Computed values

amorphous phase of InGaZnO₄ (3 K/ps quench), O atom (bonded to 1 In, 1 Ga and 1 Zn; 3.71 Å from the defect) at interstitial H (charge -1; as a hydroxyl; nearest metals Zn at 2.4 Å, Ga at 2.5 Å, In at 2.6 Å, In at 2.7 Å and Zn at 3.0 Å) | r2SCAN (remark: not checked against measurements; a learned potential made the glass; it may ionize in a larger cell; metals trap two of the electrons, and in HSE06 such forms are almost never as stable as charge +1; includes a lasting rearrangement of the glass; without the cell's charged background, about 0.2 eV higher per unit of positive charge; with the core hole its sign may differ) | initial-state O 1s binding-energy shift (relative to its element's mean in the defect-free film): -0.25 eV | initial-state O 1s binding-energy shift (relative to the same atom without the defect): 0.28 eV